CsK2Au2(100) surface (Cmc2_1), d_slab = 10.3 Å by HSE12s => calculated band gap 0.00 eV
Pt2Cu5Ge (Pbam) by PBEsol (remark: without LO-TO splitting) => top optical phonon 233 cm⁻¹
HgGa4Sb4Te(11-20) surface (R3m), d_slab = 8.7 Å by r2SCAN => ionization potential 4.89 eV
ZrCuGa (F-43m), (110) surface, 10.5 Å film by LDA => calculated band gap 0.00 eV
LaScP (I4/mmm) by PBEsol => calculated band gap 0.00 eV
MgFe2(10-10) surface (P6_3/mmc), d_slab = 4.1 Å by r2SCAN => mean distance to the nearest neighbour 2.541 Å, distance between the film's outermost nuclei 2.811 Å, shortest distance between two atoms 2.375 Å
roquesite (copper indium disulfide), Ru substitutional on In, 1/8 substitution by SOGGA11 (remark: doubtful: it includes the strain energy of another functional's geometry) => substitution energy 1.98 eV
YAu2Ga2 (P4/nmm), (100) surface, 10.6 Å film by r2SCAN+SOC => density of states within about 0.2 eV of the Fermi level 0.477 states/eV per atom
TmFe2Si2 (I4/mmm), (100) surface, 3.9 Å film by MACE-MPA-0 (machine-learned potential) => surface energy 1.98 J/m²
In4N3As (P3m1), (11-20) surface, 7.3 Å film by PBEsol => calculated band gap 0.20 eV
Co3Ni (I4/mmm), (100) surface, 5.2 Å film by HSE06 => net moment 1.71 μB per atom
CuAsF5 (C2/c), O substitutional on F (next to 1 As), 1/20 substitution by rVV10 (remark: not the ground state) => net spin moment of the cell 5 μB, largest spin moment on one atom 0.958 μB